First-principles data

| compound | space group | case | method | remark | surface energy [J/m²] |
|---|---|---|---|---|---|
| Mg2Ga(10-10) slab | P-62m | 4.7 Å film | PET-OMat-S (machine-learned potential) | - | 0.66 |
| BaO(10-10) slab | P6_3/mmc | 3.9 Å film | rigid-ion Morse (force field) | - | 0.45 |
| MoIr2(100) slab | Pnma | 4.8 Å film | r2SCAN+SOC | doubtful: it includes the strain energy of another functional's geometry | 2.92 |
| Zr2CoNiSb2 | I-42d | (110) surface, 6.4 Å film | GGA-PBEsol | - | 1.56 |
| In2AlN2P(010) slab | Imm2 | 7.5 Å film | mBEEF | doubtful: it includes the strain energy of another functional's geometry | 0.35 |
| AgBi2Se3Cl(010) slab | P2_1/m | 10.2 Å film | LDA | doubtful: it includes the strain energy of another functional's geometry | 0.55 |
| CaPtGeSi2 | I4mm | (100) surface, 6.4 Å film | r²SCAN | - | 0.95 |
| Sc2CoAl4Ge2(100) slab | I4/mmm | 8.0 Å film | GGA-PBEsol | - | 1.59 |
| Rb2TiF5(010) slab | Immm | 12.6 Å film | HSE | doubtful: it includes the strain energy of another functional's geometry | 0.48 |
| WGeAs(100) slab | C2/m | 12.0 Å film | LDA | doubtful: it includes the strain energy of another functional's geometry | 1.84 |
| Zr3Cu4Al2(110) slab | C2/m | 7.6 Å film | GGA-PBEsol | - | 1.94 |
| YNi4Sn6(001) slab | I-42m | 9.3 Å film | LDA | doubtful: it includes the strain energy of another functional's geometry | 1.01 |
| Fe4Co(010) slab | Fmmm | 5.9 Å film | r²SCAN | - | 2.57 |
| PtPdTeSe3 | Pc | (010) surface, 18.0 Å film | GGA-PBEsol | - | 0.67 |
| Na5GaGe2(001) slab | P2_1/m | 8.1 Å film | HSE | doubtful: it includes the strain energy of another functional's geometry | 0.27 |
| Ti4Mo3 | R-3m | (10-11) surface, 11.3 Å film | vdW-DF3-opt1 | doubtful: it includes the strain energy of another functional's geometry | 2.44 |
| Pd5Se2(001) slab | C2/c | 13.6 Å film | r2SCAN+SOC | doubtful: it includes the strain energy of another functional's geometry | 0.87 |
| Rh3NiAl6 | P3m1 | (11-20) surface, 8.2 Å film | HSE | doubtful: it includes the strain energy of another functional's geometry | 1.71 |
| GdRuSi(100) slab | P4/nmm | 10.4 Å film | MACE-MPA-0 (machine-learned potential) | - | 1.60 |
| Ir4PtAl5(110) slab | P4/mmm | 8.3 Å film | MS-B86bl | doubtful: it includes the strain energy of another functional's geometry | 2.22 |
| ZrCd(110) slab | P4/nmm | 8.7 Å film | r2SCAN+SOC | - | 1.40 |
| Au5Cu2(100) slab | C2/c | 12.6 Å film | HSE | doubtful: it includes the strain energy of another functional's geometry | 1.07 |
| Tl2SeCl2Br4(101) slab | I4/m | 5.8 Å film | r²SCAN | doubtful: it includes the strain energy of another functional's geometry | 0.06 |
| CoGa2(001) slab | Cmcm | 6.9 Å film | r2SCAN+rVV10 | - | 1.69 |
| MgLaSi2(110) slab | I4_1/amd | 7.6 Å film | GGA-PBEsol | - | 1.13 |
| Ta4Mo3 | C2/m | (100) surface, 10.1 Å film | GGA-PBEsol | - | 3.17 |
| Au7CuAl2 | I4/mmm | (100) surface, 8.3 Å film | r²SCAN | - | 0.95 |
| AgCu2Al4(10-11) slab | R-3m | 12.0 Å film | r²SCAN | - | 1.17 |
| Ca2Zn2SiGe(11-20) slab | P-6m2 | 6.3 Å film | HSE | doubtful: it includes the strain energy of another functional's geometry | 1.19 |
| Au2Al(010) slab | Cmc2_1 | 13.3 Å film | GGA-PBEsol | - | 1.31 |
| Ta2W2VC5(110) slab | I4/mmm | 4.4 Å film | HISS | doubtful: it includes the strain energy of another functional's geometry | 1.57 |
| Pt3PdNi4(110) slab | P4mm | 9.5 Å film | HSE | doubtful: it includes the strain energy of another functional's geometry | 1.57 |